First-principles data

[r2SCAN+U with independent particles and HSE06's gap] orthorhombic FeAlTiO5 in Cmc2_1, gap: HSE06, wavelength: 589, thickness: 500: linear absorption coefficient at a wavelength of 589 nm = 0.00 per μm, maximum theoretical power conversion efficiency (PCE) of a solar absorber layer 500 nm thick = 0.1 %, IPA optical dielectric constant = 4.27, Abbe number = 21.1